Calculations on tristrontium aluminate (#139) with r2SCAN yield an rms vibrational amplitude of strontium in the c direction at 298 K of 0.068 Å, a Sr RMS displacement ⊥ c at 298 K of 0.070 Å, an rms vibrational amplitude of aluminum in the c direction at 298 K of 0.060 Å, an Al RMS displacement ⊥ c at 298 K of 0.062 Å, an rms vibrational amplitude of oxygen in the c direction at 298 K of 0.080 Å and an O RMS displacement ⊥ c at 298 K of 0.076 Å.
With r2SCAN, we obtain for the Sr 3d core level of Sr2MoO4 (#71) (reference: strontium, in space group 225) a binding energy relative to the Fermi level of 133.33 eV, a ΔBE of -0.87 eV, an initial-state term of the binding energy shift ΔE_B of -1.81 eV and a screening contribution to the core-level shift of 0.94 eV.
With HSE06 + spin-orbit coupling, we obtain for HfNiSi (Pnma) a Seebeck coefficient along c at zero doping and T = 300 K of -59 μV/K, a Seebeck coefficient along c at zero doping and T = 600 K of -84 μV/K and a Seebeck coefficient along c at zero doping and T = 900 K of -96 μV/K.
Calculations on hafnium titanate (#1) with r2SCAN yield an O rms displacement from equilibrium along a, ⟨u_a²⟩^(1/2), at 298 K of 0.078 Å, an rms displacement of O along the b axis at 298 K of 0.077 Å and an rms vibrational amplitude of oxygen in the c direction at 298 K of 0.075 Å.
With r2SCAN+rVV10, we obtain for K2CaMgSb2 (#115) (calculated at 300 K) a κ_ph of 2.1 W/mK, a κ_lat without phonon-isotope scattering of 2.1 W/mK, a lattice thermal conductivity of a polycrystal with 100 nm grains of 1.5 W/mK, a lattice component of thermal diffusivity of 1.8 mm²/s, a C_V/V of 1.15 MJ/(m³ K) and a heat-capacity-weighted anharmonic linewidth-to-frequency ratio in percent of 2.3.
Calculations on BaHgS2 (#26) with r2SCAN and r2SCAN+rVV10 yield a highest polar longitudinal optical phonon frequency of 363 cm-1.
With r2SCAN+rVV10 and r2SCAN, we obtain for Mg4Se3S (Pmn21) a position of the strongest Raman peak of 312 cm-1, an area % of the strongest Raman peak of 22, an absolute Raman efficiency of the dominant peak of 15 ×10⁻⁹ per cm per sr, a total Raman efficiency S_tot of 70 ×10⁻⁹ per cm per sr and a Tr(ε_∞)/3 of 4.13.
Calculations on strontium cyanate (#161) with HSE06 yield a high-frequency dielectric constant ε_∞ of 2.93, a refractive index n of 1.71, an optical anisotropy Δn of 0.287, an electronic zero-frequency reflectivity R(0) of 0.069 and an electronic polarizability α_e of 8.00 Å³ per formula unit.
Calculations on CsRu2As2 (#139) with r2SCAN yield a phonon cutoff energy of 35 meV.
With r2SCAN+rVV10 and r2SCAN, we obtain for GaSiAsS (#156) (remark: signs depend on the cell's orientation) a piezo coefficient d15 of 0.4 pC/N, a piezo coefficient d22 of 0.8 pC/N, a piezo coefficient d31 of 0.5 pC/N and a piezo coefficient d33 of -2.3 pC/N.
With r2SCAN, we obtain for Ga3AlN4 (#8) an a-axis CTE at room temperature of 3.8 10⁻⁶/K, a thermal expansion coefficient along the b axis at room temperature of 3.7 10⁻⁶/K and an α_c(300 K) of 3.8 10⁻⁶/K.
With r2SCAN, we obtain for Nb3Cr3C (Fd-3m) a NN Nb–C separation of 2.18 Å and a NN Cr–Cr separation of 2.46 Å.